| formula | space group | system | functional | remark | result |
|---|---|---|---|---|---|
| boron nitride (BN) | F-43m, No. 216 | B_{i}, charge +3, atom: B with 4 N at 1.52 Å and 6 B at 1.96 Å, part of the defect | PBEsol ΔSCF on r2SCAN geometries | such values missed their lab check, which had only other elements | B 1s core-level shift relative to the perfect crystal 5.26 eV |
| Si(100)-(2×1), with one NH2 and one H on each dimer, and every NH2 on the same side of the row | - | B atom (bonded to 3 Cl, and to N of the surface) of intact adsorbed BCl3, coverage 0.85 per nm² | r2SCAN ΔSCF on r2SCAN+rVV10 geometries | not checked against measurements | EB(B 1s) − EB(B 1s of B bonded to 3 Cl in gas-phase BCl3) -3.09 eV; initial-state contribution to the B 1s core-level shift relative to B bonded to 3 Cl in gas-phase BCl3 -1.25 eV; final-state contribution to the B 1s core-level shift relative to B bonded to 3 Cl in gas-phase BCl3 -1.84 eV |
| bare Ru(0001) | - | B atom (in BH2; bonded to 2 H, and to 3 Ru of the surface) of the adsorbed product of the step BH3 → BH2* + H*, coverage 0.99 per nm² | r2SCAN ΔSCF on r2SCAN+rVV10 geometries | not checked against measurements; the product may have lower forms | B 1s binding energy shift relative to B bonded to 3 H in gas-phase BH3, with the work function of the adsorbate-free surface added -4.37 eV; initial-state B 1s CLS vs B bonded to 3 H in BH3(g), after adding Φ of the adsorbate-free surface 1.07 eV; core-hole screening part of ΔEB(B 1s) relative to B coordinated by 3 H in BH3(g), with the adsorbate-free work function Φ added -5.44 eV |
| 4H-SiC | P63mc | B on Si's site next to interstitial H, 4H polytype, charge 0, on the Si site with 4 C at 1.89 to 1.90 Å, atom: B with 3 C at 1.65 Å, part of the defect | r2SCAN ΔSCF | such values missed their lab check, which had only other elements | B 1s core-level shift with respect to B_Si in the -1 charge state 1.07 eV; initial-state B 1s binding-energy shift with respect to the B_Si defect with charge -1 0.94 eV; final-state contribution to the B 1s core-level shift relative to B on the Si site in charge state -1 0.13 eV |
| amorphous SiO2 with 4.1 OH per nm² | - | B atom (bonded to 3 O of the surface) of the adsorbed product of the step O-H* + (O)2BCl* → (O)3B* + HCl (earlier: BCl3 binds at O-H and loses Cl as HCl, then the grafted group loses Cl as HCl to another O-H), coverage 0.69 per nm² | r2SCAN ΔSCF on r2SCAN+rVV10 geometries | not checked against measurements; one small patch, and a learned potential made the glass; the surface is metastable, as it has a lower form; the product may have lower forms | EB(B 1s) − EB(B 1s of B bonded to 3 Cl in gas-phase BCl3) -0.92 eV; initial-state contribution to the B 1s core-level shift relative to B bonded to 3 Cl in gas-phase BCl3 -1.14 eV; final-state contribution to the B 1s core-level shift relative to B bonded to 3 Cl in gas-phase BCl3 0.22 eV |
| α-Al2O3 (0001) (hydroxylated, bridging OH: 15.3 nm⁻²) | - | B atom (bonded to 3 Cl, and to O of the surface) of intact adsorbed BCl3, 0.73 nm⁻² coverage | PBEsol ΔSCF on r2SCAN+rVV10 geometries | not checked against measurements; a bond of the surface opens | EB(B 1s) − EB(B 1s of B bonded to 3 Cl in gas-phase BCl3) -2.54 eV |
| beta-silicon nitride | P6_3/m, No. 176 | C_{N}-B_{Si} complex, charge 0, on the N site with 3 Si at 1.73 Å, atom: B with 3 N at 1.58 to 1.63 Å and 1 C at 1.75 Å, part of the defect | PBEsol ΔSCF on r2SCAN geometries | such values missed their lab check, which had only other elements | B 1s core-level shift with respect to B_Si in the -1 charge state -0.02 eV |